Calculations on the product complex of the gas-phase reaction SiCl(CH3)3 + Si(OH)(OSiH3)3 → Si(OH)(CH3)3 + SiCl(OSiH3)3 (singlet; second reactant: a molecular model of a lone silanol; surface modeled: silica) with PW6B95-D3(BJ)//ωB97X-D3(BJ) (remark: not checked against measurements) yield an enthalpy change from the free reactants at 298 K of -6.3 kJ mol⁻¹.

With r2SCAN meta-GGA, we obtain for molybdenum interstitial in amorphous AlN (charge +1 e, most stable site in each amorphous cell, cell-averaged) (remark: this method missed its lab check; a learned potential made the glass) a NN distance around Mo of 2.02 Å.

Calculations on the gas-phase ion-pair formation e⁻ + Cu(OtBu) → Cu⁻ + OtBu⁺ (rearranged) + e⁻ with PBE0-D3(BJ)//ωB97X-D3(BJ) (remark: not checked against measurements) yield a thermochemical reaction threshold ΔE(0 K) of 7.23 eV.

Calculations on the reaction O-H* + Si(nPr)Cl3 → O-Si(nPr)Cl2* + HCl (Si(nPr)Cl3 = trichloro(propyl)silane) on methyl-functionalized amorphous SiO₂ (model of SiOCH) with 2.8 Si-CH₃/nm² and 1.4 OH/nm² (1.45 nm² surface unit cell) with ωB97M-V//r²SCAN+rVV10 (remark: not checked against measurements; one patch of a glass that a learned potential made; the slab may have a lower form) yield a reaction energy to the adsorbed products, relative to the separated reactants of -0.97 eV, a ΔE, separated reactants → separated products of -0.66 eV and a byproduct desorption energy, E_des of 0.31 eV.

Calculations on the gas-phase reaction ReI6 → ReI5 + I with a collision-limit estimate on r²SCAN-D4//PBE0-D3(BJ) (remark: not checked against measurements; the functionals disagree widely; a species has a lower, rearranged form) yield a common logarithm of an upper bound on the high-pressure-limit rate constant in s⁻¹ at 200 °C of 11.2, a common logarithm of an upper bound on the high-pressure-limit rate constant in s⁻¹ at 300 °C of 12.2 and a common logarithm of an upper bound on the high-pressure-limit rate constant in s⁻¹ at 400 °C of 12.8.

With transition-state theory on r²SCAN+rVV10, we obtain for (cyclopentadienyl)tris(dimethylamido)hafnium adsorbed on a full inhibitor layer of HCOOH (bound by HCOOH → CHO2* + ½ H2; 7.6 per nm²), less one molecule per cell, on bare Ru(0001) slab (1.57 nm² supercell, gas pressure 10 Pa) (remark: not checked against measurements; with estimated vibrations) a log10 of the equilibrium site occupancy (fraction of sites) by the intact molecule at 250 °C, neglecting reactions of -5.6.

Calculations on the reaction In(C2H5)2* + F* + C2H6(g) → In(C2H5)3* + HF(g) at a top In atom (originally bonded to 3 O and 3 F) on fluorine-terminated bixbyite-type In₂O₃(111) with a F surface density of 3.4 nm⁻² (surface unit cell of 1.78 nm²) with rev-vdW-DF2//r²SCAN+rVV10 (remark: not checked against measurements; a state may be metastable) yield a reaction energy of the ligand uptake step of 2.35 eV.

With harmonic transition-state theory on rev-vdW-DF2, we obtain for the dissociation step *CH₃N(C)CH₂CHNC → *CH₃N(C)CH₂CH + *CN on the (110) facet of CoAl terminated by both Al and Co (remark: this method missed its lab check on barriers) a lg(k_fwd/s⁻¹) at 200 °C of 4.4, a lg(k_fwd/s⁻¹) at 300 °C of 5.9 and a lg(k_fwd/s⁻¹) at 400 °C of 7.0.

With a collision-limit estimate on r²SCAN-D4//PBE0-D3(BJ), we obtain for the gas-phase reaction Zn(iPr)2 → Zn(iPr) + iPr (remark: not checked against measurements) a common logarithm of an upper bound on the high-pressure-limit rate constant in s⁻¹ at 200 °C of -4.5, a common logarithm of an upper bound on the high-pressure-limit rate constant in s⁻¹ at 300 °C of -0.2 and a common logarithm of an upper bound on the high-pressure-limit rate constant in s⁻¹ at 400 °C of 2.8.

With PBEsol on r²SCAN geometries, we obtain for an extra Al atom in amorphous Ni50Ta50 (relaxed from the largest voids, mean over sites) (remark: the same calculation in r2SCAN missed its lab check; a learned potential made the glass; single hops understate the barrier to diffusion) a minimum single-hop barrier of 1.14 eV.

Calculations on a random distribution of interstitial carbon in rhodium aluminide (RhAl) (space group Pm3̄m) (c = 6.1/100 per lattice site) with r²SCAN on PBEsol geometries (remark: a cell changed shape, which a film might not allow) yield a density of states at the Fermi level of 0.31 states/(eV atom).

Calculations on the gas-phase electron-impact dissociative ionization GaH₂Cl + e⁻ → Cl⁺ + GaH₂ + 2e⁻ with r²SCAN-D4//ωB97X-D3(BJ) (remark: not checked against measurements) yield a thermochemical reaction threshold ΔE(0 K) of 17.56 eV.

Calculations on near-interface H interstitial in GeO₂/Ge(001) (2.4 Å from interface 1 in a-GeO₂, bonded to 1 O for q = +1 and to 1 O for q = -1) with r2SCAN meta-GGA (remark: one site in one model; one charge is only metastable; the H stays a proton, with its electrons on the stack's own atoms; its depth differs with its charge; the same calculation in HSE06 missed its lab check) yield a (+1/0) charge transition level above the Ge VBM of -0.28 eV.

With r²SCAN+rVV10//rev-vdW-DF2, we obtain for Ga(C₄H₁₁N)H₃ (solid, SMILES for C₄H₁₁N: CC(C)(C)N) (Pnma molecular crystal, 4 f.u. per primitive cell) (remark: the same calculation in rev-vdW-DF2 missed its lab check on differences between like compounds) a sublimation energy at 0 K without ZPE of 84.3 kJ mol⁻¹ and a ΔH_sub(298 K) estimated as ΔE_static − 2RT of 79.4 kJ mol⁻¹.

Calculations on the reaction (CH3)3CNH* + O* → (CH3)3CN* + OH* on Mo(110) with harmonic transition-state theory on RPBE//rev-vdW-DF2 yield a log10 k_fwd (s⁻¹ per site, unit coverages) at 200 °C of 3.2, a log10 k_fwd (s⁻¹ per site, unit coverages) at 300 °C of 5.0, a log10 k_fwd (s⁻¹ per site, unit coverages) at 400 °C of 6.2 and a log10 of the reverse rate constant in s⁻¹ at 300 °C, per site at unit coverages of 5.0.

Calculations on the gas-phase reaction Zn(iPr-amd)(C2H5) → Zn(CH3CH(CH3)NC(CH3)NH)(C2H5) + CH3CHCH2 (iPr-amd: N,N'-diisopropylacetamidinate) with RPBE//PBE0-D3(BJ) (remark: not checked against measurements) yield a reaction enthalpy ΔrH at T = 298 K of 33.3 kJ mol⁻¹.

With r²SCAN + T-matrix and Boltzmann transport, we obtain for Mo on the Ga site in zincblende gallium(III) arsenide (charge -1, defect conc. 1E20 cm-3, w/o free-carrier scattering) (remark: this method missed its lab check on dopants that give free carriers; the defect's scattering is probably a little low; the change in the bonds probably reaches beyond the atoms calculated) a LTC at 300 K with a 20 nm boundary MFP of 6.50 W m⁻¹ K⁻¹, a LTC at 300 K with a 100 nm boundary MFP of 14.1 W m⁻¹ K⁻¹ and a LTC at 300 K with a 1000 nm boundary MFP of 25.9 W m⁻¹ K⁻¹.

With PBE0-D3(BJ)/SMD//B3LYP-D4, we obtain for the aqueous cleavage of the Ge-Si bond of GeH(SiH3)F-SiH3 (a cluster model of SiGe) by HF (3 further explicit waters, etchant at 1 mol/L, associative path) (remark: this method missed its lab check; ωB97M-V's barriers for Ge and SiGe are far above those from measured etch rates) a largest free energy barrier at 25 °C measured from the reactants or any preceding minimum of 154.2 kJ mol⁻¹ and a log10(k_Eyring/s⁻¹) per bond at 25 °C with 1 mol/L etchant of -14.2.

Calculations on a C atom (in CO; bonded to O, and to 3 Co of the surface) of reacted Mo(CO)6 (split into C5MoO5 (on Co) and CO (on Co)) on Co(0001) (clean surface) (adsorbed at a surface density of 1.19 × 10¹⁴ per cm²) with r²SCAN ΔSCF on r²SCAN+rVV10 geometries (remark: not checked against measurements; other products may be lower) yield a chemical shift ΔEb of the C 1s photoelectron line after adding the work function of the surface without adsorbates, taking C attached to O and Mo in gas-phase Mo hexacarbonyl as zero of -3.16 eV, an initial-state part of the C 1s shift (relative to C bonded to O and Mo in gaseous hexacarbonylmolybdenum, after adding the adsorbate-free surface's work function) of -0.23 eV and a final-state (screening) part of the C 1s shift (relative to C bonded to O and Mo in gaseous hexacarbonylmolybdenum, after adding the adsorbate-free surface's work function) of -2.93 eV.

Calculations on the gas-phase dissociative ionization e⁻ + Zr(allyl)Cl3 → ZrCl3 + allyl⁺ + 2 e⁻ with r²SCAN-D4//ωB97X-D3(BJ) (remark: not checked against measurements) yield a thermochemical reaction threshold ΔE(0 K) of 10.87 eV.

With r2SCAN meta-GGA, we obtain for S at the Mo(110)/Si-terminated 3C-SiC(111) coincidence interface (one solute per 0.84 nm² of interface, lattice-matched at 6:5 surface cells with a 19.5° twist, mismatch strain of 2.3% and 0.2% taken up by SiC) (remark: not checked against measurements; an idealized interface, with no sites tried inside the SiC) a ΔE_seg for the most stable segregation site, bulk Mo substitutional reference (negative = attractive) of -2.02 eV.

Calculations on the addition of H⁺ and Cl⁻ to neutral [WO₂(OH)₂(H₂O)₂] in water to form [WO₂Cl(OH)(H₂O)₂] with elimination of H₂O with ωB97M-V/SMD//B3LYP-D4 with 12 explicit outer waters plus a DLPNO-CCSD(T) correction found without them (remark: not checked against measurements, and ωB97M-V/SMD's mean absolute error on binding constants is 1.8 log units) yield a log K value for the reaction at 25 °C of -0.2.

Calculations on the Al-terminated θ-CuAl2(110) / 7 atomic planes of N-terminated rock-salt TaN(111) / Al-terminated θ-CuAl2(110) junction (films in order from the bottom, supercell of 3/7/3 surface cells, strained ≤ 2.1% to match, close-packed rows of each film at 17° then 17° to those of the film below) with r2SCAN meta-GGA (remark: this method missed its lab check; an idealized interface) yield a W_adh of the upper CuAl₂ on TaN of 0.83 J m⁻².

Calculations on Ti on Hf's site next to interstitial N in monoclinic HfO2 (space group P21/c) (charge +3, C1 symmetry) with HSE06 at r²SCAN's lattice (remark: the structure may be metastable in r2SCAN) yield an average distance between the defect N and its 3 neighbouring O atoms in a supercell of 96 lattice sites of 1.399 Å.